Computed values

the gas-phase dissociative electron attachment e⁻ + WOCl4(OMe2) → WOCl3(OMe2)⁻ + Cl by r²SCAN-D4//ωB97X-D3(BJ) (remark: not checked against measurements; a ground state's spin is unsure) → reaction threshold energy from thermochemistry at 0 K 1.51 eV
the gas-phase dissociative ionization e⁻ + CH2CHO → CHCHO⁺ (rearranged) + H + 2 e⁻, parent molecule: vinoxy radical by PBE0-D3(BJ)//ωB97X-D3(BJ) (remark: not checked against measurements) → reaction threshold energy from thermochemistry at 0 K 11.08 eV